initially bare Si(100), with buckled dimers (p(2×2)), then modified (added HBr: 6.8 per nm²), recoil ejection of SiBr3(SiH) from the surface, kick along the outward normal to the group SiBr3(SiH) as a whole, which has 2 Si-Si bonds to the surface and whose Si lies 3.10 Å below the highest atom, 1.18 nm² cell at 0 K, one trajectory after a recoil of 7.341 eV
functional: r²SCAN molecular dynamics
backward pull on the SiBr3(SiH) unit 453.15 fs into the trajectory: 0.07 eV/Å
backward pull on the SiBr3(SiH) unit 614.63 fs into the trajectory: 0.07 eV/Å